Simulation summary

According to EV93, Sr₄As₂ClBr (P2/m) ((100) in-plane biaxial strain of +1%) has a calculated VBM–CBM gap of 1.8 eV. According to AM05+SOC, BaIrF₆ (R3̄m) ((112̄0) in-plane biaxial strain of +1.5%) (remark: doubtful: the run may have ended in a false, metastable or unconverged electronic or spin state) has a net spin moment of 0.0 Bohr magnetons per atom. According to r2SCAN+rVV10, ZrPtGe (P6₃mc) has a ΔHf of -1.1 eV/atom. At the r2SCAN level, RhPtAl₂ (I4/mmm) shows a mean density of states in a window of roughly ±0.2 eV centred on EF of 0.244 states/eV per atom, a Fermi velocity averaged over the Fermi surface of 9.275 10⁵ m/s, a ħω_p (directional average) of 6.931 eV, a Drude ħω_p (ab-plane component) of 5.391 eV, a c-axis Drude plasma frequency of 9.273 eV and a direction-averaged resistivity scaling figure of merit (ρ0λ) of 11.25 10⁻¹⁶ Ω m². At the AM05 level, CsNaLiTaS4 (I-4) (at 4 GPa) shows a calculated direct gap Eg,dir of 2.591 eV. At the HSE06 level, Nb₃V₂Cr (Cmmm) shows a compression modulus of 197 GPa. According to vdW-DF-cx, ScGe₂TaO₈ (I4̄m2) has a calculated direct gap Eg,dir of 3.683 eV. According to r2SCAN+D3(BJ), Sr₂H₄SeS₃ (Cm) (uniaxial strain ∥ [001]: -1%) has a mean atomic volume of 22 Å³ per atom. At the HSE12s+SOC level, Sr2Au3Ga (Pmm2) shows a mean atomic volume of 26 Å³ per atom. At the r2SCAN level, LiZrRhSn (F4̄3m) ((001) in-plane biaxial strain of -1.5%) shows an elastic strain energy of 5.192 meV per atom and a mean in-plane normal stress in the tension-positive convention of -3.107 GPa. According to HSE06, PbZnSnS₃ (P3m1) (remark: doubtful: it includes the strain energy of another functional's geometry) has a ΔHf of -0.4 eV/atom. According to PBEsol, SrMnCoP₂ (I4̄m2) has a lowest optical phonon frequency at Γ (imaginary shown as negative) of 124.5 1/cm. According to LDA, cubic GeTe (Fm3̄m) has a maximum phonon frequency at Γ (simulation cell) of 91.04 1/cm. According to PBEsol, RhPt₂Si (C2/m) has a ΔHf of -0.6 eV/atom. At the PBEsol level, InAlPAs (R3m) ((0001) in-plane biaxial strain of +2%) shows a mean atomic volume of 25 Å³ per atom. According to PBEsol, MgTe (P4₂/mnm) (pressure: 0.5 GPa) has a static εr of 8. In the lab, MgTe (β, wurtzite, P63mc) at ambient pressure shows a static permittivity of 6.1.